DFT results

When Cr substituting for Mn in Rb3MnH5 in I4/mcm (1 in 4) is calculated with r2SCAN+rVV10 (remark: not the ground state), the net spin moment of the cell is 19 μB and the largest spin moment on one atom is 3.672 μB.

When S substituting for Br (1-fold site) in Rb2TeBr6 in I4/m (1 in 24) is calculated with DFT-PBEsol (remark: doubtful: the moment doesn't fit the electron count, so bands are partly filled on this k-mesh), the net spin moment of the cell is 0.501 μB and the largest spin moment on one atom is 0.099 μB.

When a neutral lithium vacancy defect in LiKBr2 in Cmcm, #63 (32-site supercell) is calculated with DFT-PBEsol (remark: doubtful), the net spin moment of the cell is 0.500 μB and the largest spin moment on one atom is 0.088 μB.

We ran LDA+U on a manganese-on-iron substitution in cryolite-type trisodium hexafluoroferrate (1 in every 4 substituted) and found that its net spin moment of the cell is 19 μB and its largest spin moment on one atom is 4.229 μB.

We ran DFT-PBEsol on a selenium-on-fluorine substitution (site 2 of 3) in BaBOF3 in P21/c, #14 (1 in every 24 substituted) and found that its net spin moment of the cell is 1 μB.

We ran DFT-HSE06 on a silicon-on-phosphorus substitution (3-fold site) in Zn2Cu2Ca3P4 in P-3m1, #164 (1 in every 12 substituted) (remark: doubtful) and found that its net spin moment of the cell is 0.000 μB and its largest spin moment on one atom is 0.000 μB.

We ran SCAN+rVV10 on a tin-on-gallium substitution (site 2 of 3) in AlGa2Ag3Se6 in I-4, #82 (1 in every 4 substituted) (remark: doubtful: the moment doesn't fit the electron count, so bands are partly filled on this k-mesh) and found that its net spin moment of the cell is 0.780 μB and its largest spin moment on one atom is 0.143 μB.

We ran HLE17 on Se substituting for Cl in K2MnCl6 in Fm-3m (1 in 24) (remark: doubtful: the moment doesn't fit the electron count, so bands are partly filled on this k-mesh) and found that its net spin moment of the cell is 14.04 μB and its largest spin moment on one atom is 3.518 μB.

We ran rVV10 on a neutral Se vacancy in Mo2S2SeTe in P-6m2 (36-atom cell) and found that its net spin moment of the cell is 0.091 μB and its largest spin moment on one atom is 0.024 μB.

We ran BEEF-vdW on a hydrogen-on-oxygen substitution (site 2 of 5) in MoLi4O5 in P-1, #2 (1 in every 20 substituted) and found that its net spin moment of the cell is 0.999 μB.

We ran DFT-r2SCAN on a germanium-on-arsenic substitution in SnRb2As2 in Ibam, #72 (1 in every 12 substituted) and found that its net spin moment of the cell is 1 μB and its largest spin moment on one atom is 0.354 μB.

We ran r2SCAN+D3(BJ)-ATM on a tantalum-on-tellurium substitution in Fr4TeO5 in I4, #79 (1 in every 4 substituted) and found that its net spin moment of the cell is 1 μB.

When a neutral O vacancy (site 3 of 4) in Cu2As2O7 in C2/c (44-atom cell) is calculated with DFT-r2SCAN (remark: not the ground state; doubtful: two programs disagree under PBEsol), the net spin moment of the cell is 8 μB.

We ran DFT (LDA) on a neutral arsenic vacancy defect in Al4P3As in Amm2, #38 (32-site supercell) (remark: doubtful) and found that its net spin moment of the cell is 0.408 μB and its largest spin moment on one atom is 0.026 μB.

We ran SCAN0 on a tin-on-bismuth substitution in Cs2Sr2AsBi in P4mm, #99 (1 in every 4 substituted) and found that its net spin moment of the cell is 1 μB and its largest spin moment on one atom is 0.274 μB.

We ran DFT-PBEsol on a palladium-on-silicon substitution in chalcopyrite magnesium silicon arsenide (1 in every 16 substituted) (remark: doubtful: the moment doesn't fit the electron count, so bands are partly filled on this k-mesh) and found that its net spin moment of the cell is 1.5 μB and its largest spin moment on one atom is 0.274 μB.